Q: What does N12 give for Pb3SnS4 (No. 15) (-1% uniaxial strain along [001])?
A: The energy relative to the unstrained cell is 0.572 meV/atom and the uniaxial stress, positive in tension is -0.635 GPa.